{"compound": "MnCoPtPd", "space_group": "Pmm2", "method": "GGA-PBE", "net spin moment [Bohr magnetons per atom]": 0.00}
{"compound": "CaZn2Pb2", "space_group": "P4/nmm", "method": "GGA-PBEsol", "near-Fermi-level density of states (DOS, window half-width ≈ 0.2 eV) [states/eV per atom]": 0.285}
{"compound": "In2BP3", "space_group": "P3m1", "method": "GGA-PBEsol", "volume per atom [Å3/atom]": 20.6}
{"compound": "GaAlNP", "space_group": "P3m1", "system": "(10-10) in-plane biaxial strain of -1%", "method": "GGA-PBEsol", "strain energy [meV per atom]": 2.107, "mean biaxial stress (tension positive) [GPa]": -1.985}
{"compound": "Ge5SiN8", "space_group": "I-4", "system": "(001) in-plane biaxial strain of -3%", "method": "LDA", "computed lowest direct bandgap [eV]": 2.284}
{"compound": "BAs", "system": "sheet", "method": "GGA-PBEsol", "ionization energy [eV]": 4.97}
{"compound": "Ca3TiCAs2", "space_group": "P-6m2", "method": "GGA-PBE", "cell length a [Å]": 3.821, "c [Å]": 12.88, "calculated density [g/cc]": 3.366, "avg. NN distance r_NN [Å]": 2.628}
{"compound": "BePb4SSe4", "space_group": "I4mm", "method": "rev-vdW-DF2", "computed lowest direct bandgap [eV]": 0.738}